{"formula": "Zr-Co compound ZrCo3", "sg": "#63", "xc": "DFT-r2SCAN", "bulk modulus B_0 [GPa]": 160}
{"formula": "O47 Pt1 Sb32", "sg": "#1", "xc": "r2SCANh", "E_form [eV/atom]": -1.34}
{"formula": "Ni-Pt compound Ni7Pt25", "sg": "#166", "xc": "DFT-r2SCAN", "bulk modulus B_0 [GPa]": 247}
{"formula": "indium tin telluride InSn4Te", "sg": "#166", "xc": "DFT-r2SCAN", "calculated band gap [eV]": 0.00}